When TaMo [P4/nmm] is calculated with HSE12s, the computed band-gap energy is 0.00 eV.
We ran HISS+SOC on the trigonal lead cadmium sulfide Pb5CdS6(10-10) surface [P-3m1, #164] (7.1-Å-thick slab) and found that its computed band-gap energy is 1.54 eV.
We ran LDA on the orthorhombic intermetallic MoPt2(001) surface [Immm, #71] (12.4-Å-thick slab) and found that its computed band-gap energy is 0.00 eV.
When a 2D sheet of trigonal lithium platinum bromide Li2PtBr6 [P-31m, #162] (number of layers: 2) is calculated with HSE06+D3, the computed band-gap energy is 3.07 eV.